{"formula": "missing oxygen atom in a low-density amorphous InGaZnO₄ network of 4.75 g/cm³", "case": "mean over sites", "xc": "HSE", "remark": "a learned potential made the glass; probably too shallow; leaves out levels buried in the valence band, so may be too shallow", "EKS − E_CBM for the filled defect level, q = 0 [eV]": -1.66}